| crystal | system | functional | remark | result |
|---|---|---|---|---|
| amorphous In-Ga oxide (In:Ga = 1:2) | O atom (bonded to 1 In and 2 Ga; 3.13 Å from the defect) at an O vacancy (charge +2; the missing O was bonded to 3 In and 1 Ga; nearest metals Ga at 2.3 Å, In at 2.3 Å, In at 2.4 Å, In at 2.7 Å and Ga at 2.9 Å) | LAK on r²SCAN geometries | such values missed their lab check; a learned potential made the glass | ¹⁷O quadrupolar coupling constant C_Q -2.95 MHz |
| In-Ga-Zn oxide (amorphous, 2:3:1 metal atomic ratio) | O atom (bonded to 2 In and 1 Ga; 3.17 Å from the defect) at an O vacancy (charge 0; the missing O was bonded to 1 In, 2 Ga and 1 Zn; nearest metals In at 1.6 Å, Ga at 1.7 Å, Ga at 2.3 Å, Zn at 2.8 Å and Ga at 3.4 Å) | HSE06 on r²SCAN geometries | such values missed their lab check; a learned potential made the glass; the sign means little, as η is near 1 | ¹⁷O quadrupolar coupling constant C_Q 2.00 MHz |
| In-Ga-O in the amorphous phase (In:Ga at. ratio 2:1) | O atom (bonded to 4 In; 3.06 Å from the defect) at interstitial H (charge -1; as a hydroxyl; nearest metals In at 2.6 Å, In at 2.6 Å, In at 2.8 Å, In at 2.9 Å and In at 3.3 Å) | LAK on r²SCAN geometries | such values missed their lab check; a learned potential made the glass; metals trap two of the electrons, and in HSE06 such forms are almost never as stable as charge +1; the sign means little, as η is near 1 | ¹⁷O quadrupolar coupling constant C_Q 2.53 MHz |
| amorphous In-Zn oxide (In:Zn = 2:1) | O atom (bonded to 3 In at 2.10 to 2.18 Å), defect-free, quenched sample 8 | DFT (r2SCAN) | such values missed their lab check; a learned potential made the glass | ¹⁷O quadrupolar coupling constant C_Q 4.35 MHz; quadrupolar asymmetry 0.23 |
| In-Ga-Zn oxide (amorphous, 1:4:1 metal atomic ratio) | O atom (bonded to 3 Ga; 3.41 Å from the defect) at interstitial H (charge +1; as a hydroxyl; nearest metals Ga at 2.3 Å, Ga at 2.4 Å, Ga at 2.7 Å, Ga at 3.0 Å and Ga at 3.0 Å) | DFT (r2SCAN) | such values missed their lab check; a learned potential made the glass | ¹⁷O quadrupolar coupling constant C_Q 6.42 MHz; quadrupolar asymmetry 0.17 |
| amorphous In-Ga oxide (In:Ga = 1:5) | O atom (bonded to 1 In and 2 Ga; 2.18 Å from the defect) at an O vacancy (charge 0; the missing O was bonded to 4 Ga; nearest metals Ga at 1.9 Å, Ga at 1.9 Å, Ga at 2.4 Å, Ga at 2.8 Å and Ga at 3.1 Å) | LAK on r²SCAN geometries | such values missed their lab check; a learned potential made the glass; includes a lasting rearrangement of the glass; the sign means little, as η is near 1 | ¹⁷O quadrupolar coupling constant C_Q 3.43 MHz |
| Ga-Zn-O in the amorphous phase (Ga:Zn at. ratio 1:1) | O atom (bonded to 3 Ga at 1.87 to 1.95 Å), sample 5, generated by quenching, no defect introduced | DFT (r2SCAN) | such values missed their lab check; a learned potential made the glass | ¹⁷O quadrupolar coupling constant C_Q 5.69 MHz; quadrupolar asymmetry 0.58 |
| amorphous Ga-Zn oxide (Ga:Zn = 5:1) | O atom (bonded to 2 Ga and 1 Zn at 1.82 to 2.01 Å), defect-free, quenched sample 5 | DFT (r2SCAN) | such values missed their lab check; a learned potential made the glass | ¹⁷O quadrupolar coupling constant C_Q 5.35 MHz; quadrupolar asymmetry 0.47 |